| formula | space group | case | theory | result | observed |
|---|---|---|---|---|---|
| Cd₂AlAsS₂ | Pmn2₁, #31 | - | r2SCAN+rVV10 | density 4.50 g/cm³; energy above competing phases 3 meV/atom; cohesive energy 3.35 eV/atom | - |
| ScIn₅O₄ | R-3m, #166 | - | r2SCAN meta-GGA | density 6.45 g/cm³; energy above competing phases 52 meV/atom; cohesive energy 4.42 eV/atom; states at Fermi level 0.16 per eV per atom | - |
| Pt₂Ga₂Te₅ | P-3m1, #164 | - | r2SCAN+rVV10 | density 7.97 g/cm³; energy above competing phases 49 meV/atom; cohesive energy 3.83 eV/atom; states at Fermi level 0.13 per eV per atom | - |
| ZnPdV₂O₆ | C2/m, #12 | - | r2SCAN+U | density 4.64 g/cm³; energy above competing phases 189 meV/atom | - |
| Nb₃O₅ | Cm, #8 | NM calculation | r2SCAN meta-GGA | density 6.24 g/cm³; cohesive energy 6.79 eV/atom; states at Fermi level 0.243 per eV per atom | - |
| cubic SrRuO₃ | Pm-3m, #221 | - | r2SCAN meta-GGA | density 6.44 g/cm³; energy above competing phases 26 meV/atom; cohesive energy 5.35 eV/atom; states at Fermi level 0.23 per eV per atom | SrRuO3 (orthorhombic, Pnma): density = 6.484 g/cm³ |
| Mn₂Rh₂S₅ | R3m, #160 | - | r2SCAN+rVV10 | density 5.04 g/cm³; energy above competing phases 46 meV/atom; cohesive energy 4.58 eV/atom; states at Fermi level 0.13 per eV per atom | - |
| V₃In₂Sn₅ | Amm2, #38 | - | r2SCAN meta-GGA | density 6.46 g/cm³; energy above competing phases 46 meV/atom; cohesive energy 3.55 eV/atom; states at Fermi level 0.20 per eV per atom | - |
| HgZn₄Se₅ | I-4, #82 | - | r2SCAN+rVV10 | density 6.04 g/cm³; energy above competing phases 9 meV/atom; cohesive energy 2.80 eV/atom | - |
| IrSbTe₄ | P6₃/mmc, #194 | - | r2SCAN+rVV10 | density 7.45 g/cm³; energy above competing phases 219 meV/atom; cohesive energy 3.43 eV/atom; states at Fermi level 0.73 per eV per atom | - |
| InThMo₂N₅ | P4/mmm, #123 | - | r2SCAN meta-GGA | density 8.17 g/cm³; energy above competing phases 277 meV/atom; cohesive energy 5.43 eV/atom; states at Fermi level 0.36 per eV per atom | - |
| CaAgTe2 | P1 | - | r2SCAN meta-GGA | density 5.65 g/cm³; energy above competing phases 20 meV/atom; cohesive energy 3.35 eV/atom | - |